{"compound": "Tl₄As₃Bi", "space_group": "#215", "method": "WC", "density of states within about 0.2 eV of the Fermi level [states/eV per atom]": 0.159}
{"compound": "AlB2-type zirconium diboride", "system": "-0.8% uniaxial strain along [1-100]", "method": "SCAN+rVV10", "density of states within about 0.2 eV of the Fermi level [states/eV per atom]": 0.096, "energy relative to the unstrained cell [meV/atom]": 1.127, "uniaxial stress, positive in tension [GPa]": -4.510}
{"compound": "HfRu₂Cd", "space_group": "#123", "method": "r2SCAN meta-GGA", "density of states within about 0.2 eV of the Fermi level [states/eV per atom]": 0.702, "mean Fermi velocity [10⁵ m/s]": 3.994, "spin polarisation near the Fermi level [%]": -29.34, "largest spin moment on one atom [μB]": 0.457, "Drude plasma energy (mean over directions) [eV]": 4.815, "Drude plasma energy (in the basal plane) [eV]": 4.688}
{"compound": "SbAlB₂P₄", "space_group": "#6", "method": "HSE06 hybrid DFT", "density of states within about 0.2 eV of the Fermi level [states/eV per atom]": 0.105}
{"compound": "CoN", "space_group": "F-43m", "system": "-4.5% uniaxial strain along [110], other dimensions held", "method": "r2SCAN meta-GGA", "density of states within about 0.2 eV of the Fermi level [states/eV per atom]": 0.674, "mean Fermi velocity [10⁵ m/s]": 5.110, "energy relative to the unstrained cell [meV/atom]": 22.16, "uniaxial stress, positive in tension [GPa]": -17.56}
{"compound": "FeRh₃Al₂", "space_group": "#123", "system": "-3% uniaxial strain along [100]", "method": "DFT-LDA", "density of states within about 0.2 eV of the Fermi level [states/eV per atom]": 0.519, "spin polarisation near the Fermi level [%]": -59.36, "largest spin moment on one atom [μB]": 3.000}
{"compound": "VNb₂", "space_group": "#139", "system": "on the lattice of VMo2", "method": "r2SCAN meta-GGA", "density of states within about 0.2 eV of the Fermi level [states/eV per atom]": 1.324, "mean Fermi velocity [10⁵ m/s]": 4.572}
{"compound": "Ta₂CSn", "space_group": "#166", "method": "r2SCAN meta-GGA", "density of states within about 0.2 eV of the Fermi level [states/eV per atom]": 0.548, "mean Fermi velocity [10⁵ m/s]": 5.604, "Drude plasma energy (mean over directions) [eV]": 6.058, "Drude plasma energy (in the basal plane) [eV]": 6.020, "Drude plasma energy (along c) [eV]": 6.134, "resistivity times mean free path, ρλ (mean over directions) [10⁻¹⁶ Ω m²]": 9.279}
{"compound": "BaAgSn₃", "space_group": "#107", "method": "AM05+U+SOC", "density of states within about 0.2 eV of the Fermi level [states/eV per atom]": 0.270}
{"compound": "MgAu₆In", "space_group": "#187", "method": "HSE06 hybrid DFT", "remark": "doubtful", "density of states within about 0.2 eV of the Fermi level [states/eV per atom]": 0.282}
{"compound": "Pd₃Al", "space_group": "#139", "method": "DFT (PBEsol)", "density of states within about 0.2 eV of the Fermi level [states/eV per atom]": 0.498, "mean Fermi velocity [10⁵ m/s]": 4.973, "shear modulus (Hill average) [GPa]": 46.81, "Young's modulus (Hill average) [GPa]": 129.8, "elastic constant C11 [GPa]": 212.1, "elastic constant C12 [GPa]": 178.3}
{"compound": "BaLaSn₂Ge₂", "space_group": "#164", "method": "AM05", "density of states within about 0.2 eV of the Fermi level [states/eV per atom]": 0.502}
{"compound": "ZnP2", "space_group": "P63/mmc", "method": "DFT-LDA", "remark": "doubtful", "density of states within about 0.2 eV of the Fermi level [states/eV per atom]": 0.332}
{"compound": "ZrCd₂", "space_group": "#70", "system": "on the lattice of ZrSn2", "method": "r2SCAN meta-GGA", "density of states within about 0.2 eV of the Fermi level [states/eV per atom]": 1.097, "Drude plasma energy (mean over directions) [eV]": 3.335, "resistivity times mean free path, ρλ (mean over directions) [10⁻¹⁶ Ω m²]": 15.74}
{"compound": "ScAgCuSn", "space_group": "F-43m", "method": "BEEF-vdW", "density of states within about 0.2 eV of the Fermi level [states/eV per atom]": 0.379, "mean Fermi velocity [10⁵ m/s]": 6.746}
{"compound": "Zr₆PtAl₂", "space_group": "#189", "method": "vdW-DF3-opt2", "density of states within about 0.2 eV of the Fermi level [states/eV per atom]": 1.107}
{"compound": "YRuAl₂", "space_group": "#63", "system": "on the lattice of YCoAl2", "method": "HSE06 hybrid DFT", "density of states within about 0.2 eV of the Fermi level [states/eV per atom]": 0.530}
{"compound": "LaTaSbO", "space_group": "#129", "method": "DFT-LDA", "density of states within about 0.2 eV of the Fermi level [states/eV per atom]": 0.584}
{"compound": "V₃S₂", "space_group": "#139", "method": "r2SCAN meta-GGA", "density of states within about 0.2 eV of the Fermi level [states/eV per atom]": 0.666}
{"compound": "MgNbI₄", "space_group": "#166", "method": "PBEsol+SOC", "density of states within about 0.2 eV of the Fermi level [states/eV per atom]": 0.471}
{"compound": "L10 AuCu", "space_group": "#123", "system": "-2.4% uniaxial strain along [001], other dimensions held", "method": "N12", "density of states within about 0.2 eV of the Fermi level [states/eV per atom]": 0.284}
{"compound": "Ba₂ScTiO₆", "space_group": "#225", "method": "DFT (PBEsol)", "density of states within about 0.2 eV of the Fermi level [states/eV per atom]": 0.675}
{"compound": "CaFeO₂", "space_group": "#123", "system": "on the lattice of CaCuO2", "method": "r²SCAN+rVV10", "density of states within about 0.2 eV of the Fermi level [states/eV per atom]": 0.304, "mean Fermi velocity [10⁵ m/s]": 3.947, "spin polarisation near the Fermi level [%]": -65.23, "largest spin moment on one atom [μB]": 3.179}
{"compound": "RuPdP", "space_group": "#216", "method": "HSE12", "density of states within about 0.2 eV of the Fermi level [states/eV per atom]": 0.280, "mean Fermi velocity [10⁵ m/s]": 9.867}